DFT results

According to DFT (r2SCAN), Mn₂Rh₅InB₂ (P4/mbm, No. 127) has a magnetic moment of 0.00 μB/atom. At the DFT (r2SCAN) level, Ca₂MgIr₄P₃ (P4̄m2, No. 115) (remark: metallic, and in good metals electrons carry most of the heat) shows a bulk modulus divided by modulus of rigidity of 2.50, a longitudinal elastic wave velocity (vl) of 5.02 km s⁻¹, a shear sound velocity of 2.56 km s⁻¹, a mean acoustic wave velocity of 2.87 km s⁻¹, a Debye temperature θD of 336 K and a minimum lattice thermal conductivity κ_min of 0.87 W/(m K). According to DFT (r2SCAN), Au2AgGa (P4/mmm) has a nearest-neighbour bond length d(Au–Ag) of 2.81 Å and a nearest-neighbour bond length d(Au–Ga) of 2.81 Å. According to DFT (r2SCAN), Ca₃Pt₃Cu (Cmcm, No. 63) (remark: metallic, and in good metals electrons carry most of the heat) has a bulk modulus divided by modulus of rigidity of 2.59, a longitudinal elastic wave velocity (vl) of 3.79 km s⁻¹, a shear sound velocity of 1.91 km s⁻¹, a mean acoustic wave velocity of 2.14 km s⁻¹, a Debye temperature θD of 230 K and a minimum lattice thermal conductivity κ_min of 0.55 W/(m K).